Computed values

rhombohedral UIBrF in No. 160; r2SCAN+rVV10; site moments (U): 2.50 μB
tetragonal CoNi6Zn in No. 123; r2SCAN; site moments (Co): 2.10 μB; site moments (Zn): -0.04 μB
monoclinic Rb2KPuF6 in No. 12; r2SCAN; site moments (Pu): 4.36 μB
ScVZn4 in F-43m; r2SCAN; site moments (Sc): 0.17 μB; site moments (V): 2.61 μB
tetragonal NiPd6Ag in No. 123; r2SCAN; site moments (Ni): 1.11 μB
tetragonal GdMn4Al8 in No. 139; r2SCAN; site moments (Gd): -7.23 μB; site moments (Mn): 2.92 μB
Fe3Sn2Ge in P6/mmm; r2SCAN; site moments (Fe): 2.57 μB; site moments (Sn): -0.05 μB; site moments (Ge): -0.12 μB
VCo10B3 in Fm-3m; r2SCAN; site moments (V): -0.83 μB; site moments (B): -0.09 μB